Computed values

Al(CH3CH(CH2)CH3)* + H* → Al* + CH3CH(CH3)CH3* on Al/Ru-terminated RuAl(110)
functional: rev-vdW-DF2
remark: this method puts whole depositions too far uphill
reaction energy (each species adsorbed separately): 0.24 eV

otherwise hydrogen-covered, 2×1-reconstructed (001) surface of silicon, reaction Sb(CH3)3(g) → Sb(CH3)2* + CH3* (dissociative adsorption) at the two atoms of one dimer (bare Si and bare Si), 2.36 nm² cell
functional: transition-state theory on rev-vdW-DF2//r²SCAN+rVV10
remark: r2SCAN+rVV10 missed its lab check on barriers
log10 of the rate of crossing the barrier in s⁻¹ (from the gas at 1 Torr, per free site, 400 °C): 1.3
log10 of the rate of crossing the barrier in s⁻¹ (from the gas at 1 Torr, per free site, 600 °C): 1.3
log10 of the rate of crossing the barrier in s⁻¹ (from the gas at 1 Torr, per free site, 800 °C): 1.4
log10 of the rate of crossing the barrier in s⁻¹ (from the gas at 1 Torr, per free site, 1000 °C): 1.5
log10 of the rate constant of crossing the barrier in s⁻¹ (from the adsorbed state, 400 °C): 3.0
log10 of the rate constant of crossing the barrier in s⁻¹ (from the adsorbed state, 600 °C): 5.2

3C-silicon carbide, Fe substituting for Si, net spin 4 μB at charge 0 and 5 μB at charge -1
functional: HSE06
remark: such values missed their lab check
emission width at 0 K (electron capture at charge 0): 0.37 eV
emission width at 0 K (hole capture at charge -1): 0.35 eV

(0001) face of beta-Si3N4 carrying 6.0 OH sites and 6.0 NH sites per nm², band of the antisymmetric Hf-Cl stretch of Cl bonded to Hf (2 modes per cell) at the reacting site after the step O-H* + HfCl4 → O-HfCl3* + HCl, 1.5 nm² cell
functional: PBEsol
remark: not checked against measurements; the product may have lower forms; less sure, as it couples to atoms that were held
infrared intensity (per cell, field normal to the surface): 15 km/mol

amorphous Ga-Zn oxide (Ga:Zn = 1:1), hydroxyl's O at interstitial H (charge +1)
functional: LAK with a full core hole on r²SCAN geometries
remark: such values missed their lab check; a learned potential made the glass; some sites include a lasting rearrangement of the glass
onset of the O K-edge absorption (where the cross-section reaches 0.25 Mb, with 1 eV broadening, calibrated to ZnO's measured peak, mean over the 9 sites where it's bonded to 1 Ga and 2 Zn): 533.92 eV
onset of the O K-edge absorption (where the cross-section reaches 0.25 Mb, with 1 eV broadening, calibrated to ZnO's measured peak, mean over the 5 sites where it's bonded to 3 Zn): 533.65 eV
centroid of the O K-edge absorption (over 528 to 548 eV, with 1 eV broadening, calibrated to ZnO's measured peak, mean over 32 sites): 539.49 eV
centroid of the O K-edge absorption (over 528 to 548 eV, with 1 eV broadening, calibrated to ZnO's measured peak, lowest of 32 sites): 539.02 eV
centroid of the O K-edge absorption (over 528 to 548 eV, with 1 eV broadening, calibrated to ZnO's measured peak, highest of 32 sites): 540.08 eV
scatter (1σ) of the centroid of the O K-edge absorption (over 32 sites): 0.29 eV

reaction of H3PO4 with SiF2-O in the SiF2O(SiH2O)4 ring (cluster model of SiO2) in aqueous solution, breaking the Si-O bond, 3 further explicit waters, etchant at 1 mol/L, associative path
functional: r²SCAN-D4/SMD//B3LYP-D4
remark: this method missed its lab check
Gibbs energy of the product complex relative to the separated reactants (25 °C): 31.1 kJ/mol

an O vacancy in amorphous In-Ga oxide (In:Ga = 2:1), mean over sites
functional: HSE06 (relaxed in HSE06) + transition-state theory with r²SCAN prefactors
remark: a learned potential made the glass; not checked against measurements; leaves out hops that are too fast for the theory, which lowers the mean
log10 of the lowest-barrier hop's rate per second (charge +2, the vacancy moves, at 100 °C): 5.1

chromium disilicide (P6222, #180), C40 structure, in tension along [2-1-10], other stresses relaxed
functional: r2SCAN
stiffness of the softest long-wavelength acoustic wave (at 15% tensile strain): 31.7 GPa

OH-terminated α-cristobalite SiO2(101) bearing 4.9 single Si–OH groups per square nanometer, Co atom (in C8H17CoN2; bonded to 2 N, and to 2 O of the surface) of the adsorbed product of the step O-H* + Co(iPr-amd)2 → O-Co(iPr-amd)* + HiPr-amd (iPr-amd = N,N'-diisopropylacetamidinato), coverage 0.61 per nm²
functional: PBEsol ΔSCF on r²SCAN+rVV10 geometries
remark: its lab check passed, but had no case like this; its calibration, in a metal, may not carry over; the product may have lower forms; less sure, as electrons probably drifted into a level that the hole pulls down; about the mean of a spin-split line; functionals disagree widely; less sure for a transition metal in a compound
core-level Co 2p3/2 binding energy (from the vacuum level of the adsorbate-free surface, calibrated to one measured line): 785.62 eV

hafnium oxide (Pca21, #29), Ti substituting for Hf neighboring a H interstitial defect, charge +2, C1 symmetry, atom: the defect's H, with 1 O, 1 Ti and 1 Hf as neighbours
functional: r2SCAN
distance H···O (to the nearest acceptor that the O-H faces): 1.85 Å
distance O···O (to the nearest acceptor that the O-H faces): 2.65 Å
angle O-H···O (to the nearest acceptor that the O-H faces): 137 degrees

wurtzite aluminum nitride, Ta substituting for Al, charge -1, spin 3/2, about Cs symmetry, nucleus: Ta with 5 N at 2.08 to 2.79 Å, part of the defect and with the most spin
functional: DD-PBE0 on HSE06 geometries
remark: transition-metal guests' couplings missed their lab check; sensitive to the k-mesh; much of the isotropic part may be the PAW potential's error; the PAW potential made test molecules' isotropic parts too large; rough, as it's sensitive to the k-mesh; the orbital term is left out, and may be large; the isotropic part lacks core polarization
isotropic ¹⁸¹Ta hyperfine coupling a: -132 MHz

CH3CH2I(ads) → C2H5(ads) + I(ads) on acetylacetonate-covered Mo(110) (2.3 ligands/nm²), 1.75 nm² cell, acac: acetylacetonate
functional: harmonic transition-state theory on rev-vdW-DF2
remark: this method missed its lab check on clean surfaces' barriers; the layer rearranges into a higher form than its reference, and a lower one may exist; the layer has a lower arrangement that the search missed
log10 of the backward rate constant in s⁻¹ (300 °C, per site at unit coverages): -10.0